DFT results

At the rev-vdW-DF2 level, the reaction Ta(CH3)2Cl2* → Ta(CH3)Cl2* + CH3* on Si-terminated TaSi2(10-12) (remark: the saddle has no imaginary mode on a rigid slab; the saddle is mainly another motion than the bond's breaking) shows a transition-state Ta–C bond length for the bond being broken of 2.53 Å, a net atomic Bader charges summed over the adsorbate in the transition state of -0.64 e and a zero-point energy contribution to the forward activation barrier of 0.00 eV.
At the rev-vdW-DF2 level, the reaction Ta(CH2)(CH3)* → Ta(CH3)* + CH2* on Al-terminated Al3Ta(110) (remark: the saddle has no imaginary mode on a rigid slab) shows a transition-state Ta–C bond length for the bond being broken of 3.08 Å, a net atomic Bader charges summed over the adsorbate in the transition state of -1.93 e and a zero-point energy contribution to the forward activation barrier of -0.01 eV.
At the rev-vdW-DF2 level, the Langmuir–Hinshelwood reaction of Ta(CH3)(NH2)Cl2* with H* yielding Ta(NH2)Cl2* and CH4* on N-terminated epsilon-TaN(10-11) (remark: a lower path, on which other bonds change too, may exist; a much lower path may exist) shows a transition-state Ta–C bond length for the bond being broken of 2.35 Å, a length of the forming C-H bond in the transition state of 1.50 Å, a magnitude of the imaginary vibrational wavenumber at the saddle point, slab kept rigid of 1034 cm-1, a net atomic Bader charges summed over the adsorbate in the transition state of -0.36 e and a zero-point energy contribution to the forward activation barrier of 0.00 eV.